Crystal, Symmetry, Method, Remark, S-wave velocity of the polycrystalline material [km/s], ΘD (elastic) [K]
Sr2Li2CoO2S2, I4/mmm, PBEsol, -, 3.325, 441.6
RhTeS2, C2/m, HSE06, -, 1.591, 195.5
Ca2La4Sn2CN, I4/mmm, HSE06, -, 2.969, 327.5
MnFe2Pd3, P4/mmm, PBEsol, not the ground state, 2.838, 396.5
Al4GeO8, C2/m, PBEsol, -, 5.009, 771.0
Fe8Co2AlSn, I4/mmm, PBEsol, -, 3.328, 486.2
Sr2Mg2Au2SiGe3, C2, PET-OMat-S (machine-learned potential), -, 2.357, 278.6
InGa2P2As, I-4m2, PBEsol, -, 2.944, 344.5
Zr2TiNb6, Fmmm, PET-OMat-S (machine-learned potential), -, 1.555, 196.3
Mg3CdO4, Imm2, PBEsol, -, 3.278, 475.5
Ba2MnO2Cl2, I4/mmm, rVV10, not the ground state, 2.276, 275.3
CoPt3Al4, R3, PET-OMat-S (machine-learned potential), -, 2.606, 358.4
NbVW, P-3m1, PBEsol, -, 2.064, 279.8
ordered Ba0.5Ca0.5AgAs0.25P0.75, Cm, PET-MAD-S 1.6 (machine-learned potential), -, 2.467, 283.9
Nb2VAlN2, Imm2, PBEsol, -, 3.762, 542.3
Bi2AsSeS, C2/m, PBEsol, -, 1.628, 182.4